Calculated properties

V6CN (P-1) was studied in PBEsol, where its bulk modulus B equals 237 GPa. CaY5Al3 (#62) was studied in r²SCAN, where its bulk modulus B equals 52 GPa. R8 Sn (R-3) was studied in PBEsol, where its bulk modulus B equals 35 GPa. Measurements on Sn (tetragonal, I41/amd) find a bulk modulus of 58 GPa (298 K). Within r²SCAN, Ta3W2PdSb (#139) is found to have a bulk modulus B of 158 GPa. B2 NiBe was studied in r²SCAN, where its bulk modulus B equals 199 GPa. SrCaBi6 (Fm-3m) was studied in r²SCAN+rVV10, where its bulk modulus B equals 50 GPa. Within r²SCAN, Sr3In2O6 (R-3c) is found to have a bulk modulus B of 103 GPa. KLiAgSbS4 (#144) was studied in r²SCAN+rVV10, where its bulk modulus B equals 33 GPa. ordered Hf0.875Zr0.125O2 (#119) was studied in r²SCAN, where its bulk modulus B equals 200 GPa. Within r²SCAN, LuZrSn (#129) is found to have a bulk modulus B of 82 GPa. Within r²SCAN, cubic Lu2Ge2O7 is found to have a bulk modulus B of 226 GPa. K2InCr2HfSe8 (#12) was studied in r²SCAN, where its bulk modulus B equals 31 GPa.